Computed values

With DFT-HSE06, we obtain for F on O's site in amorphous InGaZnO4 (at an O site originally bonded to Ga at 2.02 Å, In at 2.11 Å, In at 2.16 Å, In at 2.29 Å) (remark: a learned potential made the glass; not checked against measurements; one site in one model) a reaction energy for filling the oxygen vacancy with ½F2 (charge state 0 → +1, Fermi level at the CBM, negative if favorable) of -4.68 eV and a reaction energy for filling the oxygen vacancy with ½F2 (charge state +2 → +1, Fermi level at the CBM, negative if favorable) of -4.04 eV. With DFT-HSE06, we obtain for a substitutional nitrogen impurity (N_O) in an amorphous oxide of In and Ga in the atomic ratio 1:2 (O site originally coordinated by Ga (1.83 Å) and two In (2.06 and 2.15 Å)) (remark: a learned potential made the glass; not checked against measurements, and a related check on crystals missed; one site in one model) a reaction energy for filling the oxygen vacancy with ½N2 (charge state 0 → -1, Fermi level at the CBM, negative if favorable) of -0.24 eV and a reaction energy for filling the oxygen vacancy with ½N2 (charge state +2 → -1, Fermi level at the CBM, negative if favorable) of -0.60 eV.